First-principles data

- amorphous Al2O3 with 7.2 OH per nm², reaction O-H* + MoO2Cl2 → O-MoO2Cl* + HCl at a full inhibitor layer of 1,2,4-triazole (bound by triazole + OH* → C2H2N3* + H2O; 2.7 per nm²), 1.11 nm² cell, gas at 10 Pa: transition-state theory on HSE06-D3(BJ)//r2SCAN+rVV10 (remark: not checked against measurements; from a constrained structure, not a true saddle; one patch of a glass that a learned potential made; the slab has a lower form; with estimated vibrations) Arrhenius Ea of the reaction from the adsorbed state at 400 °C 1.04 eV, log10 of the rate constant from the adsorbed state in s⁻¹ at 400 °C 5.4, log10 of the rate constant of the reverse reaction in s⁻¹ at 400 °C 10.7, log10 of the reactive uptake coefficient at 400 °C -2.5
- TiHNF on N/Ti-terminated TiN(100): rev-vdW-DF2 minimum adsorbate–surface Ti–N distance 1.96 angstrom, shortest Ti-Ti bond length at the adsorbate/surface interface 2.73 angstrom, minimum adsorbate–surface F–Ti distance 2.17 angstrom, minimum adsorbate–surface H–Ti distance 1.99 angstrom, minimum adsorbate–surface N–Ti distance 1.90 angstrom, Ti–F bond distance in the adsorbate 1.96 angstrom
- F_O in amorphous In-Ga-Zn-O (In:Ga:Zn = 3:1:1), mean of the values at the individual sites: HISS (remark: a learned potential made the glass; not checked against measurements; the sites that gave a value needn't be typical) energy change on filling the oxygen vacancy from ½F2 (charge 0 before and +1 after, Fermi level at the conduction band edge, negative if favourable) -4.80 eV, energy change on filling the oxygen vacancy from ½F2 (charge +2 before and +1 after, Fermi level at the conduction band edge, negative if favourable) -4.84 eV
- t-phase (P42/nmc) Hf0.5Zr0.5O2 with Al and Sc dopants on 6.25% and 6.25% of the cation sites and compensating vacancies on 3.12% of the O sublattice, cell and ions relaxed to zero stress, single Hf14Zr14Al2Sc2O62 SQS cell: DFT-PBEsol (remark: the same calculation in r2SCAN+rVV10 missed its lab check; the tetragonal cell is distorted, and is tetragonal only on average; the cell is held, and may deform if free; linear only in small fields) mean static dielectric constant at fixed strain 54.4, lowest principal static κ at fixed strain 25.9, second-largest principal static permittivity at constant strain 39.3, largest principal static dielectric constant at fixed strain 98.1
- amorphous mixed oxide of indium, gallium and zinc in the atomic proportions 2:1:3, Zn atom (with a share of the trapped electrons; neighbours O at 1.93, 2.03 and 2.17 Å; nearest metal Zn at 2.41 Å; 2.7 Å from the defect) at interstitial H (charge -1; as a hydroxyl; nearest metals Zn at 2.3 Å, Zn at 2.4 Å, Zn at 2.5 Å, In at 2.5 Å and Zn at 2.7 Å): LAK on r2SCAN geometries (remark: such values missed their lab check; a learned potential made the glass; it may ionize in a larger cell; metals trap two of the electrons, and in HSE06 such forms are almost never as stable as charge +1; includes a lasting rearrangement of the glass) zinc-67 quadrupolar coupling C_Q 24.8 MHz, EFG asymmetry parameter η 0.41
- surface decomposition of CH3NH* to CH2NH* + H* on the Si termination of tetragonal-phase MoSi2(112): r2SCAN+rVV10//rev-vdW-DF2 (remark: the same calculation in rev-vdW-DF2 missed its lab check) activation energy (Ea) relative to the adsorbed reactant state 1.29 eV
- hydroxylated monoclinic HfO2(-111) surface (2.3 terminal OH/nm², 2.3 bridging OH/nm²), surface O atom (bonded to Hf, and to Hf of the adsorbate; level with the adsorbate-free surface's top heavy atom) beside the adsorbed product of the step (O)2Hf(NEtMe)2* + H2O → (O)2Hf(NEtMe)(OH)* + HNEtMe (earlier: Hf(NEtMe)4 binds at O-H and loses NEtMe as HNEtMe, then the grafted group loses NEtMe as HNEtMe to another O-H), surface coverage 0.76 nm⁻²: HSE06 ΔSCF on r2SCAN+rVV10 geometries (remark: its lab check passed, but had no case like this; the product may have lower forms) binding energy Eb of the oxygen 1s level with respect to the vacuum level of the surface without adsorbates (calibrated to one measured line) 534.56 eV, ΔEB(O 1s) relative to the substrate line -0.63 eV
- pristine Si(001)(2×1), band of the symmetric Si-Cl stretch of Cl bonded to Si (mixed with the skeletal bend at SiH bonded to C and two Cl; one mode per cell) at the reacting site after the step SiH2Cl2(g) → SiHCl2* + H* (at the two atoms of one dimer (bare Si and bare C)), supercell cross-section 2.4 nm²: r2SCAN+rVV10 (remark: the product may have lower forms) average length of the stretching bonds 2.052 angstrom, Cartesian interatomic force constant along the bond 13.9 eV/Å², participation of the named motion in the band 70 %
- rhodium [No. 225], constant hydrostatic P = 4 GPa, tension ∥ [100], other σij relaxed, σ and ε referenced to the state under P alone: RPBE (remark: past the first instability in r2SCAN) σ_true (tension, ε = 12.5%) 28.3 GPa, σ_true (tension, ε = 15%) 30.3 GPa, σ_true (tension, ε = 17.5%) 31.6 GPa, σ_true (tension, ε = 20%) 32.6 GPa, σ_true (tension, ε = 22.5%) 33.6 GPa, σ_true (tension, ε = 25%) 34.4 GPa
- electron-impact cracking of Sb(SiH3)3 gas to Sb(SiH3)2⁺ + SiH3 + 2e⁻: ωB97M-V//ωB97X-D3(BJ) (remark: not checked against measurements) thermodynamic energy threshold E_thr at 0 K 10.52 eV
- rutile TiO2, (110) film strained 25% of the way to the lattice of MoO2, space group Imma, the ideal rutile cell's axes a ≤ b: PBEsol on r2SCAN+rVV10 geometries (remark: this method missed its lab check) ion-clamped dielectric constant in the a direction 7.12, ion-clamped dielectric constant along b 7.12, electronic (ion-clamped) permittivity along c 8.74
- isolated K⁰–Os⁰ atom pair, lowest electronic state found, relative to the separated-atom limit: scalar-relativistic PBE0 (remark: not checked against measurements) pair potential V(r) at r = 0.7 Å 628.1 eV, pair potential V(r) at r = 0.8 Å 373.8 eV, pair potential V(r) at r = 0.9 Å 226.7 eV